Simulation summary

bare W(110), reaction WF6 → WF5* + F*, 1.13 nm² cell by r²SCAN+rVV10 (remark: this method missed its lab check on barriers) => ΔE‡ relative to the separated reactants -2.10 eV
bare Co(0001) surface, reaction [C4H9S]* + CoCp2 → C5H5* + [C4H9S]Co(C5H5) (CoCp2 = bis(cyclopentadienyl)cobalt) at a full inhibitor layer of butanethiol (bound by BuSH → C4H9S* + ½ H2; 6.1 per nm²), less one molecule per cell,, 1.47 nm² periodic slab model by r²SCAN+rVV10 (remark: not checked against measurements; a structure isn't fully relaxed; an inhibitor lifts off the surface, over an unknown barrier; from a constrained structure, not a true saddle; its electronic state is in doubt) => ΔE‡ relative to the separated reactants 2.18 eV, ΔE‡ (from the adsorbed state) 2.71 eV
aminated (001) facet of monoclinic HfO2 with bridge sites occupied by NH2 at 3.8 groups/nm² and OH at 3.8 groups/nm², reaction N-H* + MoO2Cl2 → N-MoO2Cl* + HCl at a full inhibitor layer of aniline (bound by aniline + NH2* → C6H6N* + NH3; 3.8 per nm²), less one molecule per cell,, 1.06 nm² periodic slab model by rev-vdW-DF2//r²SCAN+rVV10 (remark: not checked against measurements; an unconfirmed saddle; the slab has a lower form) => ΔE‡ relative to the separated reactants -0.23 eV, ΔE‡ (from the adsorbed state) 0.91 eV, increase in TS energy caused by the inhibitor, relative to the uninhibited surface, each at its best site 0.20 eV
bare TiN(100) slab, reaction Y(MeCp)3 → Y(MeCp)2* + MeCp* (Y(MeCp)3 = tris(methylcyclopentadienyl)yttrium) at a full inhibitor layer of aniline (bound by aniline → C6H6N* + ½ H2; 4.5 per nm²), less one molecule per cell,, 1.78 nm² periodic slab model by rev-vdW-DF2//r²SCAN+rVV10 (remark: not checked against measurements; a surface atom is drawn up, over an unknown barrier; from a constrained structure, not a true saddle) => ΔE‡ relative to the separated reactants 6.61 eV, ΔE‡ (from the adsorbed state) 7.27 eV, increase in TS energy caused by the inhibitor, relative to the uninhibited surface, each at its best site 6.98 eV
amorphous SiO2 with 4.1 OH per nm², reaction O-[C3H9Si]* + Ni(dmap)2 → O-Ni(dmap)* + [C3H9Si]dmap (Ni(dmap)2 = bis(1-dimethylamino-2-propoxo)nickel) at a full inhibitor layer of (dimethylamino)trimethylsilane (bound by SiMe3(NMe2) + H* → SiC3H9* + C2H7N; 2.8 per nm²), 1.45 nm² cell by rev-vdW-DF2//r²SCAN+rVV10 (remark: not checked against measurements; a higher saddle may lie on the way; one patch of a glass that a learned potential made; the slab has a lower form) => ΔE‡ relative to the separated reactants 2.38 eV
bare Ru(0001) surface, reaction TiBr4 → TiBr3* + Br* at a full inhibitor layer of (dimethylamino)trimethylsilane (bound by SiMe3(NMe2) → SiC5H14N* + ½ H2; 1.9 per nm²), 1.57 nm² periodic slab model by rev-vdW-DF2//r²SCAN+rVV10 (remark: not checked against measurements; the inhibitors move aside, over an unknown barrier; the top may be a constrained point on the way into the layer) => ΔE‡ relative to the separated reactants -0.26 eV, increase in TS energy caused by the inhibitor, relative to the uninhibited surface, each at its best site 3.48 eV
bare Mo(110) surface, reaction Si(OH)(OtBu)3 → Si(OtBu)3* + OH* (Si(OH)(OtBu)3 = tris(tert-butoxy)(hydroxy)silane) at a full inhibitor layer of (dimethylamino)trimethylsilane (bound by SiMe3(NMe2) → SiC5H14N* + ½ H2; 2.0 per nm²), less one molecule per cell,, 1.54 nm² periodic slab model by rev-vdW-DF2//r²SCAN+rVV10 (remark: not checked against measurements; from a constrained structure, not a true saddle) => ΔE‡ relative to the separated reactants 0.00 eV, ΔE‡ (from the adsorbed state) 1.03 eV, increase in TS energy caused by the inhibitor, relative to the uninhibited surface, each at its best site 1.58 eV
bare Cu(111) surface, reaction RuO4 → RuO3* + O* at a full inhibitor layer of 1-octanethiol (bound by OctSH → C8H17S* + ½ H2; 6.1 per nm²), less one molecule per cell,, 1.48 nm² periodic slab model by rev-vdW-DF2//r²SCAN+rVV10 (remark: not checked against measurements; an unconfirmed saddle; its electronic state is in doubt) => ΔE‡ relative to the separated reactants -1.70 eV, ΔE‡ (from the adsorbed state) 0.71 eV, increase in TS energy caused by the inhibitor, relative to the uninhibited surface, each at its best site 0.10 eV
OH-terminated disordered RuO2 layer on Ru(0001) at 3.8 OH/nm², modelling native ruthenium oxide, reaction Ru(EtCp)2 → C14H17Ru* + H* (by C-H scission; Ru(EtCp)2 = bis(ethylcyclopentadienyl)ruthenium) at a full inhibitor layer of butylphosphonic acid (bound by BuPO3H2 + OH* → PC4H10O3* + H2O; 3.8 per nm²), less one molecule per cell,, 1.57 nm² periodic slab model by optB88-vdW//r²SCAN+rVV10 (remark: not checked against measurements; a higher saddle may lie on the way; an unconfirmed saddle; its electronic state is in doubt; one patch of a glass that a learned potential made; the reference layer relaxed to a lower form) => ΔE‡ relative to the separated reactants 1.10 eV, ΔE‡ (from the adsorbed state) 2.35 eV, increase in TS energy caused by the inhibitor, relative to the uninhibited surface, each at its best site 1.63 eV
amorphous Al2O3 with 7.2 OH per nm², reaction WOCl4 → WOCl3* + Cl* at a full inhibitor layer of aniline (bound by aniline + OH* → C6H6N* + H2O; 4.5 per nm²), less one molecule per cell,, 1.11 nm² cell by rev-vdW-DF2//r²SCAN+rVV10 (remark: not checked against measurements; from a constrained structure, not a true saddle; one patch of a glass that a learned potential made; the slab has a lower form) => ΔE‡ relative to the separated reactants 1.49 eV, ΔE‡ (from the adsorbed state) 2.08 eV, increase in TS energy caused by the inhibitor, relative to the uninhibited surface, each at its best site 2.34 eV
clean (111) face of CoSi2 exposing a Si-Co-Si triple layer, reaction Hf(NMe2)4 → C8H23HfN4* + H* (by C-H scission; Hf(NMe2)4 = tetrakis(dimethylamido)hafnium) at a full inhibitor layer of butanethiol (bound by BuSH → C4H9S* + H*; 3.6 per nm²), less one molecule per cell,, 1.10 nm² periodic slab model by rev-vdW-DF2//r²SCAN+rVV10 (remark: not checked against measurements) => ΔE‡ relative to the separated reactants 0.45 eV, ΔE‡ (from the adsorbed state) 1.45 eV, increase in TS energy caused by the inhibitor, relative to the uninhibited surface, each at its best site 2.37 eV
amorphous MoO3 with 4.1 OH per nm² (a model of molybdenum's native oxide), reaction [C5H4N]H* + Hf(NMe2)4 → [C5H4N]Hf(NMe2)3* + HNMe2 (Hf(NMe2)4 = tetrakis(dimethylamido)hafnium) at a full inhibitor layer of pyridine (bound by pyridine → C5H4N* + H*; 2.0 per nm²), 1.46 nm² cell by rev-vdW-DF2//r²SCAN+rVV10 (remark: not checked against measurements; from a constrained structure, not a true saddle; its electronic state is in doubt; one patch of a glass that a learned potential made) => ΔE‡ relative to the separated reactants -0.77 eV, ΔE‡ (from the adsorbed state) 0.15 eV
bare Rh(111) surface, reaction MoO2Cl2 → MoOCl2* + O* at a full inhibitor layer of butanethiol (bound by BuSH → C4H9S* + ½ H2; 7.0 per nm²), less one molecule per cell,, 0.99 nm² periodic slab model by optB88-vdW//r²SCAN+rVV10 (remark: not checked against measurements; an unconfirmed saddle; its electronic state is in doubt; r2SCAN+rVV10's magnetism here may be an artefact; the reference layer relaxed to a lower form) => ΔE‡ relative to the separated reactants 1.27 eV, ΔE‡ (from the adsorbed state) 2.08 eV, increase in TS energy caused by the inhibitor, relative to the uninhibited surface, each at its best site 2.32 eV
amorphous WO3 with 4.1 OH per nm² (a model of tungsten's native oxide), reaction O-H* + MoCl5 → O-MoCl4* + HCl at a full inhibitor layer of acetic acid (bound by AcOH + OH* → C2H3O2* + H2O; 3.4 per nm²), less one molecule per cell,, 1.46 nm² cell by r²SCAN+rVV10 (remark: not checked against measurements; an unconfirmed saddle; may be too low, as electrons probably enter the slab's coarsely sampled conduction band; one patch of a glass that a learned potential made) => ΔE‡ relative to the separated reactants 0.31 eV, ΔE‡ (from the adsorbed state) 1.40 eV, increase in TS energy caused by the inhibitor, relative to the uninhibited surface, each at its best site 0.51 eV